Simulation summary

With DFT-PBEsol, we obtain for substitutional sulfur on the chlorine site (S_Cl) in a sheet of Y₂GeCl₂ (1 out of 14) a substitution energy E_sub of 0.8 eV. With DFT-HSE06, we obtain for La substituting for Ba in BaSbAs [P21/m] (1 in 8) (remark: doubtful: it includes the strain energy of another functional's geometry) a substitution energy E_sub of -0.6 eV. With DFT-PBEsol, we obtain for substitutional antimony on the tantalum site (Sb_Ta) (site 3 of 3) in rhombohedral NbTa₅N₃ [No. 146] (1 out of 20) a substitution energy E_sub of 3.3 eV. Calculations on substitutional scandium on the copper site (Sc_Cu) in tetragonal CuPN₂ [No. 122] (1 out of 8) with DFT-PBEsol (remark: doubtful) yield a substitution energy E_sub of 0.0 eV. With N12, we obtain for substitutional cadmium on the zinc site (Cd_Zn) in kesterite-type ZnCu₂GeTe₄ (1 out of 4) (remark: doubtful: it includes the strain energy of another functional's geometry) a substitution energy E_sub of 0.2 eV. With MACE-MPA-0 (machine-learned potential), we obtain for substitutional lead on the niobium site (Pb_Nb) in C15 Co₂Nb (1 out of 8) a substitution energy E_sub of 1.7 eV. With DFT-HSE06, we obtain for substitutional zinc on the indium site (Zn_In) in tetragonal In₂Ba₄O [No. 141] (1 out of 8) a substitution energy E_sub of 1.1 eV. With WC, we obtain for substitutional tin on the indium site (Sn_In) in cubic InCu₄Au [No. 216] (1 out of 4) (remark: doubtful: it includes the strain energy of another functional's geometry) a substitution energy E_sub of 0.1 eV. Calculations on substitutional hafnium on the zinc site (Hf_Zn) in ilmenite-type SnZnO₃ [No. 148] (1 out of 8) with r²SCAN+SOC (remark: doubtful: it includes the strain energy of another functional's geometry) yield a substitution energy E_sub of -3.5 eV. With SevenNet-l3i5 (machine-learned potential), we obtain for substitutional cobalt on the germanium site (Co_Ge) in trigonal TaGe₂ [No. 153] (1 out of 18) a substitution energy E_sub of 0.2 eV. With DFT-HSE06, we obtain for substitutional bismuth on the silicon site (Bi_Si) (site 4 of 4) in monoclinic Ni₃RuTi₄Si₄ [No. 6] (1 out of 8) a substitution energy E_sub of 2.3 eV. Calculations on substitutional lead on the tantalum site (Pb_Ta) (site 1 of 2) in rhombohedral MoTa₂HfC₃ [No. 160] (1 out of 8) with DFT-HSE06 yield a substitution energy E_sub of 3.6 eV.